Calculated properties

1. Fe adatom on a free-standing 1H-TaS2 monolayer with a V_S2 column vacancy (top and bottom S of the same column missing): RPBE on rev-vdW-DF2 geometries (remark: not checked against measurements; assumes that the spin changes freely) barrier to pass through the sheet from where it lands 1.84 eV
2. single Ir atom adsorbed on a free-standing 1H-MoS2 monolayer containing one substitutional Re at one Mo site: RPBE on r²SCAN+rVV10 geometries (remark: not checked against measurements) barrier to pass through the sheet from where it lands 3.70 eV
3. one Rh atom on suspended single-layer h-BN with a 21.8° tilt GB made of 5-7 rings, N-N bonded: RPBE on r²SCAN+rVV10 geometries (remark: not checked against measurements; the highest hop lies on one face, not in the crossing) barrier to pass through the sheet from where it lands (from above) 1.26 eV, barrier to pass through the sheet from where it lands (from below) 2.00 eV
4. one Y atom on free-standing monolayer h-BN with a single B vacancy: HSE06+rVV10 on r²SCAN+rVV10 geometries (remark: not checked against measurements; leaving the opening costs more) barrier to pass through the sheet from where it lands 3.33 eV
5. isolated gold atom on a free-standing hexagonal BN monolayer with a quadruple vacancy, formed by removing one B atom and the three atoms bonded to it: HSE06+rVV10 on r²SCAN+rVV10 geometries (remark: not checked against measurements; leaving the opening costs more) barrier to pass through the sheet from where it lands 0.07 eV
6. one Sc atom on substrate-free monolayer 1H-WSe2 with one vacant W site: rev-vdW-DF2 on r²SCAN+rVV10 geometries (remark: not checked against measurements; a trap on the path costs more to leave; from below, a trap on the path costs more to leave; leaving the opening costs more) barrier to pass through the sheet from where it lands (from above) 0.03 eV, barrier to pass through the sheet from where it lands (from below) 0.03 eV
7. one Cu atom on free-standing pristine monolayer 1T-SnS2: r²SCAN+rVV10 (remark: not checked against measurements) barrier to pass through the sheet from where it lands 2.13 eV
8. one Na atom on substrate-free graphene with a complex of one C vacancy and 3 N substitutionals on its rim sites: rev-vdW-DF2 on r²SCAN+rVV10 geometries (remark: not checked against measurements) barrier to pass through the sheet from where it lands 4.36 eV
9. one Ti atom on a perfect, vacancy-free 1T-TiS2 ML sheet (freestanding): rev-vdW-DF2 on r²SCAN+rVV10 geometries (remark: not checked against measurements) barrier to pass through the sheet from where it lands 1.69 eV
10. single Cu atom on free-standing graphene with a C monovacancy: rev-vdW-DF2 on r²SCAN+rVV10 geometries (remark: not checked against measurements; leaving the opening costs more) barrier to pass through the sheet from where it lands 1.13 eV
11. single ruthenium adatom on suspended monolayer InSe without defects: HSE06+rVV10 on r²SCAN+rVV10 geometries (remark: not checked against measurements; may not be converged; a trap on the path costs more to leave; this method shows no barrier at that structure) barrier to pass through the sheet from where it lands -0.13 eV
12. Al adatom on free-standing 1H-MoSe2 monolayer with a MoSe_3 vacancy cut from the upper face, one Mo removed with three of its Se neighbours: rev-vdW-DF2 on r²SCAN+rVV10 geometries (remark: not checked against measurements; leaving the opening costs more; this method shows no barrier at that structure) barrier to pass through the sheet from where it lands (from below) -0.03 eV
13. single Y atom on free-standing graphene with a C monovacancy: rev-vdW-DF2 on r²SCAN+rVV10 geometries (remark: not checked against measurements) barrier to pass through the sheet from where it lands 5.32 eV
14. K adatom on a free-standing 1H-TaS2 monolayer with a V_S2 column vacancy (top and bottom S of the same column missing): RPBE on rev-vdW-DF2 geometries (remark: not checked against measurements) barrier to pass through the sheet from where it lands 4.60 eV
15. one Mg adatom on free-standing monolayer h-BN with a tetravacancy (one N and its three neighbours removed) whose 6 rim atoms each hold one H: rev-vdW-DF2 on r²SCAN+rVV10 geometries (remark: not checked against measurements) barrier to pass through the sheet from where it lands 1.88 eV
16. Hf adatom on a free-standing 1H-WS2 monolayer with two neighbouring V_S2 column vacancies, top and bottom S missing in each: rev-vdW-DF2 on r²SCAN+rVV10 geometries (remark: not checked against measurements; leaving the opening costs more) barrier to pass through the sheet from where it lands 3.51 eV